DFT results

Q: What does PET-OMAD-S+D3(BJ) (machine-learned potential) give for Sn2HfS6 in R-3, #148 (at 0.5 GPa)?
A: The volume is 20.8 Å³/atom.

Q: What does HSE06 give for SnHfSc2C in P4/mmm, #123?
A: The lowest optical phonon at the zone centre (negative if imaginary) is 120.8 cm⁻¹.

Q: What does PBEsol give for AgCu2 in Cmcm, #63?
A: The phonon-limited resistivity at 300 K is 2.8 μΩ cm.

Q: What does PBEsol give for ordered Mg0.5Cd0.5S0.5Te0.5 in R3m, #160?
A: The lowest optical phonon at the zone centre (negative if imaginary) is 49.31 cm⁻¹, the mean lattice thermal conductivity at 300 K is 6.298 W/(m K), the lattice thermal conductivity across the c axis at 300 K is 7.298 W/(m K) and the mean lattice thermal conductivity at 300 K with a single isotope of each element is 6.456 W/(m K).

Task: estimate the PBEsol result for Cu3Sr in R-3m, #166 (remark: without LO-TO splitting).
Answer: top optical phonon 239 cm-1

Q: What does HISS give for CuAg4Si in P4/mmm, #123?
A: The theoretical band gap is 0.00 eV.

Task: estimate the HSE06 result for RbCs2P in Fm-3m.
Answer: theoretical smallest direct gap 1.704 eV

Q: What does GW (G0W0 from PBEsol) give for stannite CdCu2SiTe4 in I-42m, #121 (+1% (001) biaxial strain)?
A: The theoretical smallest direct gap is 0.841 eV.

Q: What does PET-OMat-S (machine-learned potential) give for WC-type TaC in P-6m2 (remark: without LO-TO splitting)?
A: The top optical phonon is 493 cm-1.

Task: estimate the HSE06+D3(BJ) result for yttrium oxide bromide in R-3m, #166.
Answer: volume 20.1 Å³/atom

Task: estimate the HSE06 result for zinc-blende aluminium nitride (shear strain of +1.12% between the [110] and [001] directions).
Answer: theoretical band gap 4.58 eV
When unstrained AlN (zincblende, F-43m) is measured, the band gap is 5.4 eV (298 K).

Task: estimate the HSE06 result for Rh3Ge2 in P-3m1.
Answer: theoretical band gap 0.00 eV

Q: What does PBEsol+DMFT give for Ni2RuV in P4/mmm, #123?
A: The largest lasting moment of a d shell in the paramagnet is 0.132 μB, the largest instantaneous moment of a d shell is 1.845 μB and the mass enhancement of the quasiparticles is 1.449.

Task: estimate the PET-OMAD-S (machine-learned potential) result for FeAs2 in Pnnm (remark: without LO-TO splitting).
Answer: top optical phonon 325 cm-1

Task: estimate the LDA result for CaH4O2Br2 in C2/m.
Answer: hole mass (harmonic mean over directions) 1.487 m_e

Q: What does r2SCAN give for AlGaCd2Ca in C2, #5?
A: The lattice constant a is 6.065 Å, the lattice constant b is 12.12 Å, the lattice constant c is 4.247 Å, the density is 5.391 g/cm³, the mean distance to the nearest neighbour is 2.765 Å and the mean distance from Cd to its 5 nearest neighbours is 2.799 Å.

Q: What does PET-OMAD-S (machine-learned potential) give for SnGa2Sr3Si in Imm2, #44 (remark: without LO-TO splitting)?
A: The top optical phonon is 277 cm-1.

Task: estimate the r2SCAN+D3(BJ) result for Cu2NaPSe4 in I-42m, #121.
Answer: hole mass (harmonic mean over directions) 0.745 m_e

Task: estimate the HISS+SOC result for In4CsI5 in I4/m, #87.
Answer: theoretical band gap 2.54 eV

Q: What does MACE-MPA-0 (machine-learned potential) give for Cu4MgS3Te2 in R3m, #160?
A: The lowest optical phonon at the zone centre (negative if imaginary) is 20.79 cm⁻¹.

Q: What does r2SCAN give for Cd2GeO4 in C2/m?
A: The lowest optical phonon at the zone centre (negative if imaginary) is 74.50 cm⁻¹.

Q: What does r2SCAN+SOC give for ZrMgBaSe4 in P4/nbm, #125?
A: The volume is 32.6 Å³/atom.

Task: estimate the r2SCAN result for SnW2Ti in Ama2, #40 (remark: doubtful).
Answer: phonon-limited resistivity at 300 K 75.1 μΩ cm

Task: estimate the BLYP result for LaSc3N4 in P4/mmm.
Answer: density of states within about 0.2 eV of the Fermi level 0.146 states/eV per atom